At the PET-OMAD-S+D3(BJ) (machine-learned potential) level, ordered Mg<sub>0.5</sub>Cd<sub>0.25</sub>Zn<sub>0.25</sub>S in Amm2 shows a volume of 21.6 Å³/atom.

At the r2SCAN+rVV10 level, RuAlCl<sub>6</sub> in R-3m (remark: not the ground state) shows a volume of 30.2 Å³/atom.

At the r2SCAN+SOC level, Sr<sub>2</sub>SnPbSi in Pm (under biaxial strain of +1.2% in the (010) plane) shows a volume of 31.8 Å³/atom.

At the PBEsol level, Ni<sub>4</sub>GaGe<sub>3</sub> in Im-3m shows a volume of 12.3 Å³/atom.

According to MACE-MPA-0 (machine-learned potential), YCo<sub>2</sub>Ge<sub>2</sub> in I4/mmm has a volume of 16.0 Å³/atom.

According to PET-OMat-S (machine-learned potential), Ru<sub>2</sub>IrNi<sub>2</sub>Al<sub>5</sub> in P4mm has a volume of 13.0 Å³/atom.

At the PBEsol level, ordered In<sub>0.25</sub>Ga<sub>0.75</sub>P<sub>0.5</sub>As<sub>0.5</sub> in P3m1 (at p = 1 GPa) shows a volume of 22.4 Å³/atom.

According to mBEEF, Ga2AlP2As in Imm2 has a volume of 21.2 Å³/atom.

At the PBEsol level, AgCuAu<sub>2</sub> in Pmm2 shows a volume of 15.6 Å³/atom.

According to OFR2, Ba<sub>4</sub>TeO<sub>3</sub> in Pm-3m has a volume of 27.9 Å³/atom.

At the MACE-MPA-0 (machine-learned potential) level, Ti<sub>2</sub>MoAl<sub>5</sub> in Pmm2 shows a volume of 15.6 Å³/atom.

At the MS-B86bl level, ZnAlAsS in R3m shows a volume of 21.8 Å³/atom.

At the r2SCAN level, Sc<sub>2</sub>BAlN<sub>4</sub> in P3m1 shows a volume of 11.3 Å³/atom.

According to r2SCAN, Sr<sub>2</sub>Ir<sub>3</sub>Cu in R-3m has a volume of 18.7 Å³/atom.

At the PBEsol level, Mo<sub>3</sub>Co<sub>3</sub>Al<sub>2</sub> in R32 shows a volume of 13.1 Å³/atom.

According to PET-OMat-S (machine-learned potential), CaAuLi in Imm2 (at p = 6 GPa) has a volume of 19.8 Å³/atom.

According to rev-vdW-DF2, TiPtS<sub>2</sub>Se<sub>2</sub> in P-3m1 has a volume of 20.5 Å³/atom.

At the PET-OMAD-S (machine-learned potential) level, Hf<sub>2</sub>AlC in R3m shows a volume of 16.3 Å³/atom.

At the r2SCAN level, Cs<sub>2</sub>RbMg<sub>3</sub>H<sub>9</sub> in R-3m (ε_[11-20] = -1%, uniaxial) shows a volume of 16.0 Å³/atom.

At the r2SCAN level, Ti<sub>3</sub>Pd<sub>5</sub> in P4/mmm shows a volume of 15.4 Å³/atom.

At the AM05 level, AuInSb in P4/nmm shows a volume of 24.5 Å³/atom.

According to PBEsol, ordered Mg<sub>0.5</sub>Cd<sub>0.25</sub>Zn<sub>0.25</sub>Te in P-4m2 (at p = 6 GPa) has a volume of 28.7 Å³/atom.

According to mBEEF, Sc<sub>2</sub>SSe<sub>2</sub> in Immm has a volume of 23.9 Å³/atom.

At the r2SCAN level, ZrTi2O in Cmmm shows a volume of 14.8 Å³/atom.

According to optB88-vdW, ordered Sc<sub>0.5</sub>In<sub>0.25</sub>Ga<sub>0.25</sub>N in P3m1 (ε_[0001] = +0.8%, uniaxial) has a volume of 14.2 Å³/atom.

At the HSE06 level, Ta<sub>3</sub>Sb<sub>2</sub> in R-3m shows a volume of 21.0 Å³/atom.

At the rMS-RPBEl level, CsRbPb2Cl6 in Pmn21 (remark: doubtful: it relaxed to a cell whose proportions differ from the given one's by over 8%) shows a volume of 38.0 Å³/atom.

At the r2SCAN level, NaAlPo<sub>2</sub> in I4/mcm shows a volume of 31.9 Å³/atom.

At the PBEsol+D3(BJ) level, ordered GaAs<sub>0.5</sub>P<sub>0.5</sub> in P-4m2 (superlattice, 4/4 stacking) shows a volume of 21.2 Å³/atom.

At the r2SCAN level, ordered Mg<sub>0.5</sub>Zn<sub>0.5</sub>TlF<sub>3</sub> in Fm-3m shows a volume of 13.8 Å³/atom.

According to HSE06, Pd<sub>5</sub>Sn<sub>7</sub> in I4mm (ε_[100] = -1.5%, uniaxial) has a volume of 20.8 Å³/atom.

At the HSE06 level, CsVTe3 in C2221 shows a volume of 35.4 Å³/atom.